First-principles data

Formula  Symmetry  Theory  Remark  Energy of mixing ΔE$_{mix}$ (reference states: CsH$_{2}$PO$_{4}$ and CsH$_{2}$AsO$_{4}$, both in space group P21/m) [meV/atom]
Cs$_{2}$H$_{4}$AsPO$_{8}$  Pm, No. 6  r2SCAN  doubtful: the cell and its end members may not have kept one structure  1.870